Simulation summary

[DFT (r2SCAN)] FeZrGe₂ [Pbam]: density = 7.64 g/cm³, energy above competing phases = 9 meV/atom, cohesive energy = 5.01 eV/atom, states at Fermi level = 0.46 per eV per atom